First-principles data

interstitial O2 molecule in a-InGaZnO of composition In:Ga:Zn = 1:1:2, at a site beside a void where it rests at charge 0 as a triplet O2 molecule, with O bonded to Zn at 2.38 Å, Zn at 2.41 Å, and O bonded to no metal
functional: HSE06
remark: a learned potential made the glass; not checked against measurements, and a related check on crystals missed; one site in one model
effective correlation energy U: -0.14 eV

4H-SiC (P63mc), Au on Si's site, 4H polytype, charge -1, spin 1, on the hexagonal site of Si, about Cs symmetry, nucleus: C with 3 Si at 1.83 to 1.84 Å and 1 Au at 2.14 Å, 2.14 Å from the atom with the most spin, mean of 2 alike
functional: PBEsol on HSE06 geometries
remark: the ground state is unsure
isotropic ¹³C hyperfine coupling constant: 13.4 MHz
b(¹³C) (where A∥ = a + 2b): 12.6 MHz
site spin magnetisation (Voronoi-cell integration): 0.297 electrons